DFT results

Task: estimate the r2SCAN result for a N_O-Ti_Zr pair in m-ZrO2 (charge state -1, at the O site coordinated by 4 Zr at 2.15–2.27 Å).
Answer: Bader charge of Zr (one atom 3.0 Å from the defect's centre) 2.63 e, Bader charge of O (one atom 3.1 Å from the defect's centre) -1.27 e, Bader charge of O (one atom 3.2 Å from the defect's centre) -1.30 e, Bader charge of O (mean over 2 atoms 3.4 Å from the defect's centre) -1.30 e, Bader charge of O (one atom 3.5 Å from the defect's centre) -1.36 e and Bader charge of O (one atom 3.7 Å from the defect's centre) -1.36 e